Simulation summary

| Crystal | Symmetry | System | Method | Result |
|---|---|---|---|---|
| La3PdGa3Si2 | P-62m | spin-orbit: if heavy | r2SCAN | resistivity at 300 K of a square wire 8 nm wide in r2SCAN, with any correction for spin-orbit coupling 111.6 μΩ cm |
| Sc3B4O | P63/mmc, no. 194 | - | r2SCAN | resistivity at 300 K of a square wire 8 nm wide in r2SCAN, with any correction for spin-orbit coupling 40.9 μΩ cm; Drude lifetime of the electrons at 300 K in r2SCAN, with any correction for spin-orbit coupling 20.3 fs; phonon-limited resistivity at 77 K by Ziman's formula in r2SCAN, with any correction for spin-orbit coupling 0.53 μΩ cm; plasma energy in r2SCAN, with any correction for spin-orbit coupling 3.49 eV; rise of the phonon-limited resistivity with temperature at 300 K 0.524 % per K; ratio of the highest to the lowest resistivity by direction in r2SCAN, with any correction for spin-orbit coupling 1.19 |
| Sr2CuSi | R3m | - | r2SCAN | resistivity at 300 K of a square wire 8 nm wide in r2SCAN, with any correction for spin-orbit coupling 37.3 μΩ cm; Drude lifetime of the electrons at 300 K in r2SCAN, with any correction for spin-orbit coupling 14.8 fs; phonon-limited resistivity at 77 K by Ziman's formula in r2SCAN, with any correction for spin-orbit coupling 5.83 μΩ cm; plasma energy in r2SCAN, with any correction for spin-orbit coupling 3.00 eV; rise of the phonon-limited resistivity with temperature at 300 K 0.365 % per K; ratio of the highest to the lowest resistivity by direction in r2SCAN, with any correction for spin-orbit coupling 31.92 |
| Mg3Al13O2 | P-3m1 | - | r2SCAN | resistivity at 300 K of a square wire 8 nm wide in r2SCAN, with any correction for spin-orbit coupling 9.9 μΩ cm; Drude lifetime of the electrons at 300 K in r2SCAN, with any correction for spin-orbit coupling 12.6 fs; phonon-limited resistivity at 77 K by Ziman's formula in r2SCAN, with any correction for spin-orbit coupling 0.77 μΩ cm; plasma energy in r2SCAN, with any correction for spin-orbit coupling 7.08 eV; rise of the phonon-limited resistivity with temperature at 300 K in r2SCAN, with any correction for spin-orbit coupling 0.397 % per K; ratio of the highest to the lowest resistivity by direction in r2SCAN, with any correction for spin-orbit coupling 60.48 |
| ScMg3Al4B16 | P6/mmm, no. 191 | spin-orbit: if heavy | r2SCAN | resistivity at 300 K of a square wire 8 nm wide in r2SCAN, with any correction for spin-orbit coupling 27.1 μΩ cm |
| TiP | P63/mmc | spin-orbit: if heavy | r2SCAN | resistivity at 300 K of a square wire 8 nm wide in r2SCAN, with any correction for spin-orbit coupling 43.5 μΩ cm; product of density and phonon-limited resistivity at 300 K 119.2 μΩ cm g/cm³ |
| ZrNbSe2 | P-6m2 | spin-orbit: if heavy | r2SCAN | resistivity at 300 K of a square wire 8 nm wide in r2SCAN, with any correction for spin-orbit coupling 39.8 μΩ cm |
| Cr4AlB4 | Immm | spin-orbit: if heavy | r2SCAN | resistivity at 300 K of a square wire 8 nm wide in r2SCAN, with any correction for spin-orbit coupling 26.1 μΩ cm |
| KCaCu2H6 | Fm-3m, no. 225 | spin-orbit: if heavy | r2SCAN | resistivity at 300 K of a square wire 8 nm wide in r2SCAN, with any correction for spin-orbit coupling 29.8 μΩ cm |
| ScSiSe | P4/nmm, no. 129 | spin-orbit: if heavy | r2SCAN | resistivity at 300 K of a square wire 8 nm wide in r2SCAN, with any correction for spin-orbit coupling 33.7 μΩ cm |
| Y2AsSe | R-3m, no. 166 | spin-orbit: if heavy | r2SCAN | resistivity at 300 K of a square wire 8 nm wide in r2SCAN, with any correction for spin-orbit coupling 39.2 μΩ cm |
| Cu3Al | I4/mmm, no. 139 | spin-orbit: if heavy | r2SCAN | resistivity at 300 K of a square wire 8 nm wide in r2SCAN, with any correction for spin-orbit coupling 13.8 μΩ cm |
| Mg3B5C | Amm2 | spin-orbit: if heavy | r2SCAN | resistivity at 300 K of a square wire 8 nm wide in r2SCAN, with any correction for spin-orbit coupling 18.3 μΩ cm |
| Sc7TiN8 | Fm-3m, no. 225 | spin-orbit: if heavy | r2SCAN | resistivity at 300 K of a square wire 8 nm wide in r2SCAN, with any correction for spin-orbit coupling 41.8 μΩ cm |
| Ti3B3N | Cmcm, no. 63 | spin-orbit: if heavy | r2SCAN | resistivity at 300 K of a square wire 8 nm wide in r2SCAN, with any correction for spin-orbit coupling 50.4 μΩ cm |
| LiPd2Be15 | P-6m2, no. 187 | spin-orbit: if heavy | r2SCAN | resistivity at 300 K of a square wire 8 nm wide in r2SCAN, with any correction for spin-orbit coupling 34.7 μΩ cm |